| Crystal | Symmetry | System | Method | Result |
|---|---|---|---|---|
| Mn8Te3Se5 | Cm, #8 | using the Zn8Te3Se5 cell parameters | rVV10 | average nearest-neighbor distance 2.526 Å; mean first-shell distance at the Mn site 2.660 Å |
| SiGeO4 | P2_1/c, #14 | using the TiGeO4 cell parameters | r2SCAN | average nearest-neighbor distance 1.858 Å; ⟨d⟩ from the Si site to its 6 NNs 1.881 Å |
| Ir2FeMo | Pmmm, #47 | using the CrFeIr2 cell parameters | r2SCAN | average nearest-neighbor distance 2.620 Å; ⟨d⟩ from the Mo site to its 12 NNs 2.691 Å |
| Bi2FeF8 | C2/m, #12 | +1.5% (001) biaxial strain, out-of-plane dimension fixed | HSE06 | average nearest-neighbor distance 2.114 Å; minimum first-shell coordination distance d_min of Bi 2.135 Å; longest Bi bond length in the first coordination shell 2.892 Å |
| Co2Fe2Mn3 | R3m, #160 | +1% (0001) biaxial strain, out-of-plane dimension fixed | r2SCAN | average nearest-neighbor distance 2.406 Å; minimum first-shell coordination distance d_min of Fe 2.381 Å; longest Fe bond length in the first coordination shell 2.493 Å |
| In2ZnN | Cmcm | +3% uniaxial strain along [100], other dimensions held | r2SCAN | average nearest-neighbor distance 2.444 Å; minimum first-shell coordination distance d_min of In 2.306 Å; longest In bond length in the first coordination shell 2.713 Å |
| InLiO2 | P63/mmc | on the lattice of YLiO2 | HSE06 | average nearest-neighbor distance 1.925 Å; ⟨d⟩ from the In site to its 6 NNs 2.263 Å |
| InScSe2 | R-3m, #166 | using the DyInSe2 cell parameters | PBEsol | average nearest-neighbor distance 2.895 Å; ⟨d⟩ from the Sc site to its 6 NNs 2.771 Å |
| CuPd2Zr3 | Cmmm, #65 | using the Zr3Co2Cu cell parameters | r2SCAN | average nearest-neighbor distance 2.729 Å; ⟨d⟩ from the Pd site to its 8 NNs 2.786 Å |
| Sn4VS10 | P-3m1, #164 | using the VSn4Se10 cell parameters | rVV10 | average nearest-neighbor distance 2.637 Å; ⟨d⟩ from the S site to its 3 NNs 2.637 Å |
| CaF2-type FeSi2 | - | strained +1.5% in shear between [110] and [001] | r2SCAN | average nearest-neighbor distance 2.311 Å; minimum first-shell coordination distance d_min of Fe 2.311 Å; longest Fe bond length in the first coordination shell 2.316 Å |
| Pb5STe4 | R-3m, #166 | +2.25% (11-20) biaxial strain, out-of-plane dimension fixed | r2SCAN | average nearest-neighbor distance 3.221 Å; minimum first-shell coordination distance d_min of S 3.070 Å; longest S bond length in the first coordination shell 3.155 Å |
| Bi3SbSe2Te4 | Pm | +2% biaxial strain in the (010) plane, other dimensions held | HSE06+D3 | average nearest-neighbor distance 2.993 Å; minimum first-shell coordination distance d_min of Se 3.012 Å; longest Se bond length in the first coordination shell 3.172 Å |
| Ag2O3 | Fdd2, #43 | strained +3.38% in shear between [010] and [001] | HSE06 | average nearest-neighbor distance 1.960 Å; minimum first-shell coordination distance d_min of Ag 1.938 Å; longest Ag bond length in the first coordination shell 2.044 Å |
| MoO3-II | P2_1/m, #11 | [100] axis strained by +3%, remaining dimensions unchanged | r2SCAN+rVV10 | average nearest-neighbor distance 1.759 Å; minimum first-shell coordination distance d_min of Mo 1.676 Å; longest Mo bond length in the first coordination shell 1.948 Å |
| Mg4SiGe3P2As6 | P1, #1 | [001] axis strained by +1.5%, remaining dimensions unchanged | r2SCAN | average nearest-neighbor distance 2.413 Å; minimum first-shell coordination distance d_min of As 2.364 Å; longest As bond length in the first coordination shell 2.664 Å |
| Zn3Be2S3Te2 | R3m, #160 | strained +3.6% in shear between [0001] and [1-100] | HSE06 | average nearest-neighbor distance 2.301 Å; minimum first-shell coordination distance d_min of Be 2.074 Å; longest Be bond length in the first coordination shell 2.417 Å |
| Sn3HfS8 | P3m1, #156 | using the TiSn3S8 cell parameters | r2SCAN+D3(BJ) | average nearest-neighbor distance 2.546 Å; ⟨d⟩ from the Hf site to its 6 NNs 2.529 Å |
| Ba4SiGe3 | Cm, #8 | [010] axis strained by +1.6%, remaining dimensions unchanged | r2SCAN | average nearest-neighbor distance 3.031 Å; minimum first-shell coordination distance d_min of Ge 2.589 Å; longest Ge bond length in the first coordination shell 2.692 Å |
| Ga2Al4As3Bi3 | P3m1, #156 | using the Ga2Al4As3Sb3 cell parameters | r2SCAN | average nearest-neighbor distance 2.523 Å; ⟨d⟩ from the Bi site to its 4 NNs 2.651 Å |
| CdS2O7 | P-1, #2 | using the MgS2O7 cell parameters | PBEsol | average nearest-neighbor distance 1.543 Å; ⟨d⟩ from the Cd site to its 6 NNs 2.222 Å |
| MgTiPd4 | Cmmm | on the lattice of MgTiAu4 | r2SCAN | average nearest-neighbor distance 2.781 Å; ⟨d⟩ from the Pd site to its 10 NNs 2.844 Å |
| tetragonal Ru2Sr3O7 | - | +2% (110) biaxial strain, out-of-plane dimension fixed | r2SCAN | average nearest-neighbor distance 2.152 Å; minimum first-shell coordination distance d_min of Sr 2.538 Å; longest Sr bond length in the first coordination shell 2.850 Å |
| α-GeS | - | strained +3.6% in shear between [100] and [010] | r2SCAN+rVV10 | average nearest-neighbor distance 2.422 Å; minimum first-shell coordination distance d_min of S 2.422 Å; longest S bond length in the first coordination shell 2.435 Å |
| Al5Cu4Mn | P4/mmm, #123 | -2.25% (100) biaxial strain, out-of-plane dimension fixed | PBEsol | average nearest-neighbor distance 2.493 Å; minimum first-shell coordination distance d_min of Cu 2.504 Å; longest Cu bond length in the first coordination shell 2.966 Å |
| orthorhombic-I ZrO2 | Pbca | +3% shear strain between [010] and [001] | r2SCAN | average nearest-neighbor distance 2.083 Å; minimum first-shell coordination distance d_min of Zr 2.041 Å; longest Zr bond length in the first coordination shell 2.252 Å |
| AgPd2Zn | Fm-3m, #225 | using the MgPd2Ag cell parameters | r2SCAN | average nearest-neighbor distance 2.741 Å; ⟨d⟩ from the Zn site to its 8 NNs 2.741 Å |
| InB5N3P3 | Cm, #8 | using the GaB5N3P3 cell parameters | r2SCAN | average nearest-neighbor distance 1.685 Å; ⟨d⟩ from the In site to its 5 NNs 2.367 Å |
| 15R-ZnS | - | +4.5% (0001) biaxial strain, out-of-plane dimension fixed | r2SCAN | average nearest-neighbor distance 2.372 Å; minimum first-shell coordination distance d_min of S 2.370 Å; longest S bond length in the first coordination shell 2.416 Å |
| stannite HgCu2SiTe4 | I-42m, #121 | [100] axis strained by +2%, remaining dimensions unchanged | HSE06 | average nearest-neighbor distance 2.605 Å; minimum first-shell coordination distance d_min of Cu 2.609 Å; longest Cu bond length in the first coordination shell 2.613 Å |
| AlSe | Fm-3m, #225 | using the InSe cell parameters | r2SCAN | average nearest-neighbor distance 2.931 Å; ⟨d⟩ from the Al site to its 6 NNs 2.931 Å |
| bismuthinite (Bi2S3) | Pnma, #62 | +3% (100) biaxial strain, out-of-plane dimension fixed | r2SCAN+D3(BJ) | average nearest-neighbor distance 2.640 Å; minimum first-shell coordination distance d_min of S 2.581 Å; longest S bond length in the first coordination shell 3.164 Å |